Computed values

Sr4NiAu (Pmc21); r²SCAN, from the optical spectrum; plasma energy of the free electrons: 2.16 eV
YBiSe (P4/nmm), wavelength: 633, thickness: 10; PBE, from the optical spectrum; plasma energy of the free electrons: 4.91 eV
Zr4CN3 (R-3m), wavelength: 800, thickness: 10; PBEsol, from the optical spectrum; plasma energy of the free electrons: 6.97 eV
SrIn5Sn2 (I4/mmm), wavelength: 532, thickness: 10; PBEsol, from the optical spectrum; plasma energy of the free electrons: 6.35 eV
Sc3Ti2N5 (I4/mmm); r²SCAN, from the optical spectrum; plasma energy of the free electrons: 4.86 eV
CaIn6Sn2 (Fmmm); r²SCAN, from the optical spectrum; plasma energy of the free electrons: 6.55 eV
Nb2In7C (R-3m), wavelength: 633, thickness: 10; PBEsol, from the optical spectrum; plasma energy of the free electrons: 5.04 eV
LuNiGa5 (P4/mmm); r²SCAN, from the optical spectrum; plasma energy of the free electrons: 6.11 eV